Simulation summary

Within PBEsol ΔSCF on r2SCAN+rVV10 geometries, an I atom (bonded to C, and to Ru of the surface) of intact adsorbed EtI on Ru(0001) slab with an ordered (2×2) overlayer of O adatoms in threefold hcp positions (¼ monolayer) (surface coverage 0.99 nm⁻²) (remark: not checked against measurements) is found to have a core-level I 3d5/2 binding-energy shift (relative to I bonded to C in gaseous EtI, after adding the adsorbate-free surface's work function) of -0.85 eV. An I atom (bonded to Si) of intact adsorbed SiH2I2 on clean α-Al2O3(0001) slab (surface coverage 0.73 nm⁻²) was studied in PBEsol ΔSCF on r2SCAN+rVV10 geometries (remark: not checked against measurements; at best metastable, as a reacted form is lower), where its I 3d5/2 core-level shift (CLS) from the line of I bound to Si in gas-phase SiH2I2 equals -1.39 eV. An I atom (in HfI4; bonded to Hf; one of 3 alike) of reacted HfI4 (inserted into a surface Si-O bond) on dehydrated a-SiO2 (strained, exposed Si sites, 1.4 free OH nm⁻²) (surface coverage 0.69 nm⁻²) was studied in r2SCAN ΔSCF on r2SCAN+rVV10 geometries (remark: not checked against measurements; one small patch, and a learned potential made the glass; the surface is metastable, as it has a lower form; other products may be lower), where its I 3d5/2 core-level shift (CLS) from the line of I bound to Hf in gas-phase HfI4 equals -1.00 eV, its I 3d5/2 XPS shift due to initial-state effects, relative to Hf-bound I in HfI4 vapor equals -0.43 eV and its final-state relaxation contribution to the I 3d5/2 chemical shift from iodine bonded to hafnium in the free HfI4 molecule equals -0.57 eV. Within PBEsol ΔSCF on r2SCAN+rVV10 geometries, an I atom (in HfI3; bonded to Hf, and to Hf of the surface; accepting 2 H bonds from O; one of 2 alike) of the adsorbed product of the step O-H* + HfI4 → O-HfI3* + HI on HfO2(-111) (monoclinic, hydroxylated, 2.3 terminal OH nm⁻² + 2.3 bridging OH nm⁻²) (surface coverage 0.76 nm⁻²) (remark: not checked against measurements; the product may have lower forms) is found to have an I 3d5/2 core-level shift (CLS) from the line of I bound to Hf in gas-phase HfI4 of -2.18 eV.